LAK on r2SCAN geometries predicts that an O atom (bonded to 1 In and 2 Ga; to 1 In and 3 Ga without the defect; 3.16 Å from the defect) at an O vacancy holding two H (charge +2; as one H on metal and a hydroxyl; the missing O was bonded to 2 Ga; nearest metals Ga at 1.8 Å, Ga at 2.0 Å, Ga at 2.7 Å, In at 3.3 Å and In at 3.5 Å) in amorphous In-Ga-O with In:Ga = 1:2 (remark: such values missed their lab check; a learned potential made the glass) has a ¹⁷O NMR quadrupolar coupling parameter C_Q of 3.50 MHz.
HSE06+rVV10 on r2SCAN+rVV10 geometries gives V/1H-WS2 free-standing monolayer with a four-S vacancy cluster made of two adjacent empty columns (one V atom) (remark: the same calculation in r2SCAN+rVV10 missed its lab check; a lower state that displaces an atom of the sheet isn't counted) an E_b at the lowest-energy site, relative to the free atom (positive = bound) of 3.76 eV and an energy relative to an adatom on the pristine sheet at its deepest site of -2.24 eV.
RPBE at r2SCAN's lattice predicts that S on N's site next to a vacancy of N in wurtzite GaN (P63mc) (charge +1, C1 symmetry, local vibrational mode: the 2nd highest of 3, in a phonon gap) (remark: its lab check passed, but had no case like this) has a ν_harm of 383 cm^-1.
r2SCAN+rVV10 gives the reaction O-H* + O-ZnCl* → (O)2Zn* + HCl (later ligand exchange; following O-H* + ZnCl2 → O-ZnCl* + HCl; the grafted Zn is bonded to one O and one OH of the surface) on hydroxylated wurtzite ZnO(0001), with 5.6 bridging OH per nm² (1.08 nm² cell) (remark: the polar slab has an unscreened field; the saddle may be that of another motion) a TS bond length of the new H-Cl bond of 1.28 Å, a TS bond length of the new Zn-O bond of 1.75 Å, a TS bond length of the scissile O-H bond of 4.47 Å, a transition-state Zn-Cl bond length, shorter of the two bonds broken of 2.74 Å and a transition-state Zn-Cl bond length, longer of the two bonds broken of 4.04 Å.
RPBE predicts that Mo segregated to the coincidence interface between Ru(0001) and N-terminated wurtzite AlN(000-1) (one impurity atom per 0.76 nm², near-coincidence match of 4:3 surface cells, in-plane rotation 30°, misfit accommodated by straining AlN 0.5% and 0.5%) (remark: the same calculation in r2SCAN missed its lab check; an idealized interface, with no sites tried inside the AlN; includes a transfer of charge that parted faces wouldn't have) has a Rice-Wang ΔW_sep per solute, solute retained on the cleaved AlN surface (< 0 embrittling) of -1.36 eV.
r2SCAN+rVV10 gives the reaction Bi(CH3)3(g) → Bi(CH3)2* + CH3* (dissociative adsorption; Bi(CH3)2 goes to the In atom and CH3 to the P atom) at the two atoms of one dimer (bare In and bare P) on adsorbate-free InP(001)-2×4 with mixed dimers (cell area 2.77 nm²) (remark: its k-points omit Γ, so the gap may be too wide) a calculated thin-slab E_g including surface states prior to reaction of 1.37 eV, a calculated band gap of the thin slab at the transition state (surface states included) of 0.95 eV and a calculated E_LUMO − E_HOMO of the thin slab with the products on the surface (surface states counted) of 1.30 eV.
r2SCAN on r2SCAN+rVV10 geometries gives a C atom (bonded to 2 H, C and Si) of intact adsorbed (3-aminopropyl)triethoxysilane on hydroxylated monoclinic ZrO2(-111), with 4.5 bridging OH per nm² (coverage 0.75 per nm²) (remark: a bond of the surface opens) a Bader effective charge of carbon in the ground state of -0.69 e, a Bader charge on C in the core-hole state, including the charge of the hole of -1.39 e and an increase in the adsorbate's Bader electron population with the core hole (an overestimate of the charge transfer) of 0.10.
DFT-r2SCAN gives an O atom (bonded to 1 In and 2 Zn; 3.70 Å from the defect) at interstitial H (charge +1; as a hydroxyl; nearest metals Zn at 2.3 Å, Zn at 2.4 Å, Zn at 2.5 Å, Zn at 2.5 Å and Zn at 2.8 Å) in amorphous In-Zn-O with In:Zn = 1:5 (remark: such values missed their lab check; a learned potential made the glass) a ¹⁷O NMR quadrupolar coupling parameter C_Q of 3.29 MHz and an EFG asymmetry parameter η of 0.58.
RPBE on r2SCAN geometries predicts that Ge diffusion via vacancies in AlCTi2 (P63/mmc, #194) (substitutional on the Al site, paired with V_Al) (remark: not checked against measurements) has an impurity–vacancy binding energy (positive if attractive) of 0.13 eV.
r2SCAN+rVV10 predicts that the reaction 1/2 Br2(g) → Br(surface) on Br adsorbed on clean Rh(111), coverage 16.1 nm⁻² (0.75 nm² supercell) (remark: this method missed its lab check; a rebuilt layer, which a real surface needn't reach; r2SCAN+rVV10's magnetism here may be an artefact) has a mean reaction energy between zero coverage and this coverage of -1.25 eV and a ΔE_r averaged over the coverage interval starting at 12.1 nm⁻² and ending at this coverage of -0.74 eV.
r2SCAN+rVV10 with HSE06 band edges predicts that Cd-site vanadium in wurtzite CdSe (remark: this method missed its lab check) has a most positive thermodynamically stable charge state of 1 e and a lowest stable defect charge state of 0.00 e.
DFT-HSE06 gives the Sn-B pair (Sn_C–B_C) in cubic diamond (C) (charge 0, spin 1/2, about C3v symmetry, nucleus: C with 4 C at 1.52 to 1.54 Å, 3.62 Å from the atom with the most spin, mean of 3 alike) a ¹³C Fermi contact term a of 14.5 MHz, a dipolar ¹³C hyperfine coupling constant T (A∥ = a_iso + 2T) of 2.21 MHz, an integrated spin magnetization in the atom's Voronoi volume of 0.016 electrons, an atomic s spin population ρ_s (PAW sphere) of 0.002 electrons and a p contribution to the site's PAW-sphere spin magnetisation of 0.010 electrons.